Compound & Case & Method & Remark & Highest filled level relative to the polar Pca21 phase's (aligned at the anions) [eV] & Lowest empty level relative to the polar Pca21 phase's (aligned at the anions) [eV] \\
\hline
tetragonal (P42/nmc) HfO2 with Y on 3.12% of the cation sites and H on 1.56% of the anion sites & stress-free, one quasi-random Hf31YO63H cell & HSE06 on r2SCAN+rVV10 geometries & not checked against measurements & 0.05 & 0.20 \\